Computed values

[WC] Mo3NiV4 (P4/mmm): density of states within about 0.2 eV of the Fermi level = 1.123 states/eV per atom, largest spin moment on one atom = 0.002 μB
[PET-OMat-S (machine-learned potential)] La2MgO6Sn (R-3): volume = 13.3 Å³/atom
[optPBE-vdW] I2La2Sn (R-3m): elastic constant C13 = 10.57 GPa, elastic constant C33 = 23.08 GPa, elastic constant C44 = 8.37 GPa, Poisson's ratio (Hill average) = 0.264
[rVV10] C6H12N3OP (R3m): mean electron effective mass = 1.06 m_e
[r2SCAN+SOC] Au2ZnGa3 (Pn-3m): formation energy = -0.24 eV/atom
[DFT-HSE06] Al3Sb2As (Cmcm), +1.2% uniaxial strain along [001]: calculated band gap = 0.00 eV
[AM05] AlPdZr (Imma): formation energy = -0.74 eV/atom
[DFT-PBEsol] Sn2InN (R3m): density of states within about 0.2 eV of the Fermi level = 0.358 states/eV per atom, mean Fermi velocity = 8.570 10⁵ m/s